Simulation summary

* Ti₁₀CdIn (space group C2/m, no. 12), -1% uniaxial strain along [100]: HSE12 theoretical electronic band gap 0.00 eV
* Cs₂PdO₂ (space group Cmc2₁, no. 36): r²SCAN0 theoretical electronic band gap 3.53 eV
* Mg₂LaZn₂ (space group I4/mmm, no. 139), -3% biaxial strain in the (110) plane, other dimensions held: HISS+SOC theoretical electronic band gap 0.00 eV
* LuSbO₄ (space group P2/c, no. 13): HSE06 theoretical electronic band gap 4.47 eV
* Mg4CuAg3Al4 (space group P2/m): r2SCAN theoretical electronic band gap 0.00 eV
* Sb4Al4P3As5 (space group Cm): HSE06 theoretical electronic band gap 0.42 eV
* NaYSeTe (space group I2₁2₁2₁, no. 24), +0.8% biaxial strain in the (001) plane: HSE06 theoretical electronic band gap 2.99 eV
* In₂AlBN₄ (space group I4̄, no. 82): DD-RSH-CAM theoretical electronic band gap 2.69 eV
* Sn₂Si₃C₃ (space group Pm, no. 6), on the lattice of Ge2Si3C3: HSE06 theoretical electronic band gap 0.00 eV
* NaPbIrH6 (space group F-43m): vdW-DF-cx theoretical electronic band gap 1.99 eV
* SnSe (space group P3m1, no. 156), +1.2% biaxial strain in the (0001) plane: rMS-RPBEl theoretical electronic band gap 0.00 eV; vs experimental value: unstrained SnSe (orthorhombic distorted rocksalt): band gap 0.9 eV
* diamond cubic Sn: LDA+SOC theoretical electronic band gap 0.00 eV; vs experimental value: band gap 0.0 eV (α, 0 K)